Calculated properties

Q: What does DD-RSH-CAM give for O(S) in wurtzite CdS?
A: The distance from the O atom to its nearest neighbour, S (charge +2) is 1.65 Å, the displacement of the O atom from the lattice site (charge +2) is 1.44 Å, the distance from the O atom to its nearest neighbour, Cd (charge 0) is 2.24 Å and the displacement of the O atom from the lattice site (charge 0) is 0.01 Å.

Q: What does DD-RSH-CAM give for O(i) in 3R-MoS2 [R3m]?
A: The distance from the O atom to its nearest neighbour, S (charge 0) is 1.44 Å.